Relaxed structures from a DFT study of Br on Se's site at the I2 stacking fault on (0001) in CdSe (P63mc)

They can include metastable forms, forms that only their symmetry keeps from distorting, and reference structures, such as a clean host or a free molecule. Many lattices were held, and may come from another functional. Learned potentials proposed many of the starting structures, and made any amorphous part.

A periodic cell with the fault and a point defect at one site (1 Br, 96 Cd and 95 Se atoms, charge +1), relaxed in r2SCAN:
192
Lattice="13.0401 -7.5287 0 0 15.0574 0 -2.1733 -1.2548 28.355" pbc="T T T"
Cd 10.844 -3.745 0.043
Cd 8.711 0.009 0.002
Cd 13.036 0.012 0.001
Cd 6.552 3.784 0.042
Cd 10.871 3.759 0
Cd 4.362 7.54 0.002
Cd 8.689 7.537 0
Cd 2.179 11.265 0.043
Cd 6.528 11.285 0
Cd 4.558 -0.115 0.078
Cd 2.178 4.007 0.078
Cd 12.843 7.416 0.078
Se 6.53 -3.758 2.659
Se 10.874 -3.758 2.687
Se 0.008 0.005 2.685
Se 4.359 0.004 2.687
Se 8.704 0.007 2.66
Se 2.183 3.773 2.686
Se 6.532 3.771 2.686
Se 10.878 3.771 2.658
Se 0.011 7.534 2.659
Se 4.358 7.534 2.66
Se 8.705 7.534 2.659
Se 2.183 11.296 2.687
Cd 10.859 -6.265 3.579
Cd 4.364 -2.522 3.579
Cd 8.695 -2.498 3.565
Cd 2.184 1.261 3.565
Cd 6.549 1.264 3.579
Cd 10.879 1.262 3.557
Cd -0.002 5.039 3.579
Cd 4.369 5.039 3.579
Cd 8.713 5.03 3.565
Cd 2.185 8.779 3.566
Cd 6.532 8.79 3.557
Cd 0.004 12.536 3.578
Se 10.877 -6.27 6.227
Se 4.357 -2.505 6.227
Se 8.7 -2.503 6.219
Se 2.183 1.259 6.212
Se 6.531 1.259 6.227
Se 10.878 1.261 6.212
Se 0.01 5.025 6.227
Se 4.356 5.024 6.227
Se 8.707 5.026 6.218
Se 2.183 8.785 6.219
Se 6.531 8.789 6.212
Se 0.009 12.553 6.227
Cd 6.532 -3.763 7.112
Cd 10.873 -3.757 7.109
Cd 0.011 0.005 7.114
Cd 4.356 0.005 7.112
Cd 8.709 0.005 7.109
Cd 2.184 3.768 7.111
Cd 6.536 3.772 7.108
Cd 10.875 3.766 7.112
Cd 0.008 7.537 7.112
Cd 4.36 7.538 7.109
Cd 8.7 7.534 7.112
Cd 2.183 11.293 7.109
Se 6.522 -3.762 9.767
Se 10.87 -3.764 9.764
Se 0.006 0.002 9.768
Se 4.349 0.003 9.766
Se 8.7 0.001 9.764
Se 2.178 3.762 9.765
Se 6.529 3.768 9.763
Se 10.872 3.765 9.767
Se 0.003 7.528 9.767
Se 4.352 7.532 9.763
Se 8.698 7.531 9.767
Se 2.176 11.294 9.764
Cd 10.871 -6.273 10.645
Cd 4.348 -2.507 10.642
Cd 8.697 -2.509 10.639
Cd 6.526 1.257 10.636
Cd 10.872 1.256 10.644
Cd 0.004 5.017 10.643
Cd 4.353 5.021 10.635
Cd 8.7 5.022 10.647
Cd 2.177 8.784 10.64
Cd 6.525 8.786 10.644
Cd 0.004 12.55 10.646
Cd 2.177 1.256 10.652
Se 10.864 -6.277 13.304
Se 4.337 -2.509 13.301
Se 8.688 -2.513 13.298
Se 2.168 1.251 13.309
Se 6.516 1.253 13.295
Se 10.864 1.251 13.301
Se -0.004 5.01 13.301
Se 4.344 5.016 13.294
Se 8.694 5.019 13.305
Se 2.168 8.78 13.298
Se 6.515 8.783 13.301
Se -0.004 12.546 13.304
Cd 8.689 -5.022 14.172
Cd 2.165 -1.257 14.185
Cd 6.514 -1.256 14.167
Cd 10.862 -1.261 14.168
Cd -0.005 2.503 14.185
Cd 4.345 2.508 14.17
Cd 8.689 2.506 14.168
Cd 2.169 6.269 14.167
Cd 6.515 6.271 14.168
Cd 10.866 6.273 14.185
Cd -0.004 10.035 14.172
Cd 4.34 10.037 14.168
Se 8.682 -5.025 16.836
Se 2.157 -1.258 16.85
Se 6.509 -1.259 16.831
Se 10.856 -1.261 16.832
Se -0.011 2.498 16.849
Se 4.337 2.504 16.834
Se 8.683 2.503 16.832
Se 2.163 6.267 16.831
Se 6.509 6.269 16.832
Se 10.861 6.271 16.849
Se -0.011 10.033 16.836
Se 4.335 10.033 16.832
Cd 6.507 -3.769 17.7
Cd 10.854 -3.768 17.706
Cd -0.011 -0.006 17.741
Cd 4.337 -0.005 17.704
Cd 8.682 -0.006 17.702
Cd 2.163 3.76 17.703
Cd 6.51 3.759 17.701
Cd 10.854 3.757 17.704
Cd -0.011 7.521 17.7
Cd 4.335 7.523 17.702
Cd 8.68 7.522 17.704
Cd 2.163 11.285 17.706
Se 6.508 -3.767 20.37
Se 10.854 -3.766 20.378
Se -0.01 -0.004 20.417
Se 4.341 -0.003 20.376
Se 8.683 -0.004 20.371
Se 2.167 3.763 20.376
Se 6.513 3.762 20.37
Se 10.856 3.756 20.377
Se -0.01 7.522 20.37
Se 4.336 7.524 20.372
Se 8.68 7.526 20.377
Se 2.164 11.285 20.378
Cd 8.678 -5.02 21.236
Cd 2.179 -1.268 21.24
Cd 6.514 -1.261 21.24
Cd 10.855 -1.254 21.241
Cd -0.01 2.524 21.239
Cd 4.342 2.508 21.235
Cd 8.68 2.503 21.24
Cd 2.163 6.274 21.24
Cd 6.506 6.268 21.241
Cd 10.841 6.26 21.239
Cd -0.01 10.028 21.236
Cd 4.34 10.031 21.241
Se 8.68 -5.014 23.91
Se 2.199 -1.272 23.931
Se 6.52 -1.258 23.913
Se 10.865 -1.25 23.913
Se -0.003 2.542 23.931
Se 4.353 2.515 23.909
Se 8.685 2.508 23.913
Se 2.169 6.278 23.913
Se 6.512 6.27 23.913
Se 10.834 6.256 23.931
Se -0.003 10.026 23.91
Se 4.349 10.036 23.913
Cd -0.004 -0.001 24.534
Cd 6.511 -3.761 24.801
Cd 10.837 -3.751 24.781
Cd 4.369 0.017 24.781
Cd 8.69 0 24.786
Cd 10.865 3.733 24.781
Cd 2.197 3.777 24.781
Cd 6.522 3.768 24.8
Cd -0.003 7.521 24.801
Cd 4.343 7.529 24.786
Cd 8.664 7.545 24.781
Cd 2.168 11.262 24.781
Se 6.515 -3.754 27.468
Se 10.839 -3.763 27.454
Br 0.007 0.004 27.468
Se 4.365 0.032 27.454
Se 8.699 0.005 27.455
Se 10.891 3.744 27.455
Se 2.209 3.765 27.454
Se 6.534 3.774 27.467
Se 0.006 7.52 27.468
Se 4.352 7.532 27.455
Se 8.687 7.561 27.455
Se 2.16 11.271 27.455
